Crystal  Case  Method  Remark  Isotropic hyperfine coupling constant of ¹⁷⁷Hf [MHz]  Dipolar ¹⁷⁷Hf hyperfine coupling constant T (A∥ = a_iso + 2T) [MHz]
m-HfO2  gold replacing hafnium (Au_Hf), charge +2, spin 1/2, about C1 symmetry, nucleus: Hf with 7 O at 2.02 to 2.24 Å, 2.15 Å from the atom with the most spin  hybrid DFT (HSE06)  the isotropic part lacks core polarization  -18.2  -0.64